film of Nb (100) (Im-3m) on Y3Al5O12 (100) (Ia-3d), coincidence cell 3 by r2SCAN+rVV10 (remark: this method failed a lab check: work of separation) → work of separation W_sep 2.18 J m-2
Ag (100) (Fm-3m) on top of LiBr (100) (Fm-3m) by r2SCAN+rVV10 with HSE06 band edges (remark: this method failed a lab check: a barrier's change between two metals on one substrate) → φBn 2.78 eV, φBp 3.35 eV
Cmcm HfGe2(010) on Fm-3m Cu(111), fit 4 by r2SCAN+rVV10 → work of separation W_sep 2.74 J m-2, d_min (film–substrate) 2.47 Å, contact potential difference -0.481 eV
film of AgAlO2 (11-20) (P6_3/mmc) on Nb2O5 (001) (C2/c) by r2SCAN+rVV10 → work of separation W_sep 1.36 J m-2, d_min (film–substrate) 1.90 Å, interfacial dipole -1.61 eV
ZnSe (110) (F-43m)/Bi2Al4O9 (010) (Pbam) interface by r2SCAN+rVV10 with HSE06 band edges → valence band offset of ZnSe with respect to Bi2Al4O9 1.59 eV, conduction band offset of ZnSe with respect to Bi2Al4O9 0.0724 eV
I4/mmm Bi2O2Se(103) on Ibam SiS2(110) by r2SCAN+rVV10 → work of separation W_sep 0.213 J m-2, d_min (film–substrate) 2.77 Å, interfacial dipole 0.173 eV
orthorhombic La3InTe2 (Immm) by r2SCAN+rVV10 → elastic shear modulus 27 GPa, Young's modulus of elasticity 70 GPa
film of Ca (111) (Fm-3m) on AlB2 (0001) (P6/mmm) by r2SCAN+rVV10 → work of separation W_sep 3.07 J m-2, d_min (film–substrate) 2.44 Å, contact potential difference -2.96 eV
P6222 NbGe2(0001) on I-42d CuPN2(100) by r2SCAN+rVV10 with HSE06 band edges (remark: this method failed a lab check: a barrier's change between two metals on one substrate) → φBn 2.14 eV, φBp 1.15 eV
HfO2 (100) (P4_2/nmc)/La2O3 (0001) (P-3m1) interface by r2SCAN+rVV10 with HSE06 band edges → valence band offset of HfO2 with respect to La2O3 -0.420 eV, conduction band offset of HfO2 with respect to La2O3 0.611 eV
MnTe (11-20) (P6_3/mmc)/ZrGeO4 (112) (I4_1/a) interface, coincidence cell 2 by r2SCAN+rVV10 with HSE06 band edges → valence band offset of MnTe with respect to ZrGeO4 4.63 eV, conduction band offset of MnTe with respect to ZrGeO4 -0.127 eV
tetragonal Mg2Ir5AlB2 (P4/mbm) by DFT-r2SCAN → mass per unit volume 13.66 g/cm³, energy relative to competing phases -55 meV/atom, E_coh per atom 6.17 eV per atom, DOS at the Fermi level 0.25 per eV per atom